Simulation summary

When yttrium-doped Hf₀.₅Zr₀.₅O₂ in the polar Pca2_1 phase, Y on 6.25% of cation sites with compensating V_O on 1.56% of O sites ((111) film, +3% biaxial strain, one Hf₁₅Zr₁₅Y₂O₆₃ SQS) is calculated with r2SCAN+rVV10, the mean BEC of Y is 3.95 e, the mean BEC of Hf is 5.21 e, the mean BEC of Zr is 5.29 e and the mean BEC of O is -2.63 e. We ran r2SCAN+rVV10 on the tetragonal (P42/nmc) phase of ZrO₂ with cation-site Y on 3.12% of cation sites and anion-site F on 1.56% of anion sites (fully relaxed, single Zr₃₁YO₆₃F SQS) and found that its mean BEC of Y is 4.02 e, its mean BEC of Zr is 5.43 e, its mean BEC of O is -2.71 e and its mean BEC of F is -1.63 e. When monoclinic P21/c HfO₂ co-doped with Y (6.25%) and Nb (6.25%) on the cation sublattice (coherent with the (001) plane of the polar phase at 0% biaxial strain, in its own most stable orientation, one SQS supercell (Hf₂₈Y₂Nb₂O₆₄)) is calculated with r2SCAN+rVV10, the mean BEC of Y is 3.96 e, the mean BEC of Hf is 5.16 e, the mean BEC of Nb is 6.17 e and the mean BEC of O is -2.58 e. We ran r2SCAN+rVV10 on Y/Ta co-doped tetragonal Hf₀.₅Zr₀.₅O₂ (P42/nmc) with 6.25% Y and 6.25% Ta on the cation sites (coherent with the (001) plane of the polar phase at -2% biaxial strain, in its own most stable orientation, one SQS supercell (Hf₁₄Zr₁₄Y₂Ta₂O₆₄)) and found that its mean BEC of Y is 4.01 e, its mean BEC of Hf is 5.32 e, its mean BEC of Zr is 5.40 e, its mean BEC of Ta is 6.12 e and its mean BEC of O is -2.66 e. When the tetragonal (P42/nmc) phase of ZrO₂ doped with Y on 6.25% of cation sites, with 1.56% of the O sites vacant for charge compensation (coherent with the (111) plane of the polar phase at +2% biaxial strain, in its own most stable orientation, one SQS supercell (Zr₃₀Y₂O₆₃)) is calculated with r2SCAN+rVV10 (remark: the tetragonal cell is distorted, and is tetragonal only on average), the mean BEC of Y is 3.98 e, the mean BEC of Zr is 5.35 e and the mean BEC of O is -2.67 e. When monoclinic (P21/c) Hf₀.₅Zr₀.₅O₂ where Y occupies 3.12% of the cation sites and H occupies 1.56% of the anion sites (fully relaxed, single Zr₁₆Hf₁₅YO₆₃H SQS) is calculated with r2SCAN+rVV10, the mean BEC of Y is 3.86 e, the mean BEC of Hf is 5.16 e, the mean BEC of Zr is 5.24 e, the mean BEC of O is -2.61 e and the mean BEC of H is -0.89 e. When tetragonal (P42/nmc) ZrO2 with Y on 12.5% of the cation sites and compensating vacancies on 3.12% of the O sites, with the dopants clustered on neighbouring sites (fully relaxed Zr₂₈Y₄O₆₂ supercell) is calculated with r2SCAN+rVV10, the mean BEC of Y is 3.99 e, the mean BEC of Zr is 5.39 e and the mean BEC of O is -2.69 e. When yttrium-doped HfO₂ in the polar Pca2_1 phase, Y on 6.25% of cation sites with compensating V_O on 1.56% of O sites ((111) film, +3% biaxial strain, one Hf₃₀Y₂O₆₃ SQS) is calculated with r2SCAN+rVV10, the mean BEC of Y is 3.94 e, the mean BEC of Hf is 5.17 e and the mean BEC of O is -2.59 e.